* interstitial H near the SiO2/Si(111) interface, on the a-SiO2 side, 0.1 Å from interface 1, bonds to Si: 2 at charge +1, 1 at charge -1: HISS (remark: one site in one model; a metastable level in HSE06; the same calculation in HSE06 missed its lab check) E_t − E_v (+1/0), Si 0.87 eV, E_t − E_v (0/-1), Si 1.02 eV